Computed values

Calculations on LiHoCdP2 (I-4m2) with r2SCAN meta-GGA yield a formation energy of -0.75 eV/atom.
Calculations on LiCaSeI (P63mc, #186) with r2SCAN meta-GGA yield a formation energy of -1.79 eV/atom.
With HSE06 hybrid DFT, we obtain for Na3LaOs2Si2O12 (P21, #4) a formation energy of -2.07 eV/atom.
With r2SCAN meta-GGA, we obtain for Sc2S3 (R-3, #148) a formation energy of -2.18 eV/atom. In the lab, Sc2S3 (Fddd) shows a formation enthalpy of -1171.5 kJ/mol (298 K).
With r2SCAN meta-GGA, we obtain for Mn3TiN3 (P4/mmm) a formation energy of -0.94 eV/atom.
With r²SCAN+U+rVV10, we obtain for CaCu2O3 (Cmmm, #65) a formation energy of -1.62 eV/atom.
Calculations on IrI2Br2 (P-1, #2) with r²SCAN+rVV10 yield a formation energy of -0.25 eV/atom.
Calculations on ErMo3 (P4/nmm, #129) with r2SCAN meta-GGA yield a formation energy of 0.07 eV/atom.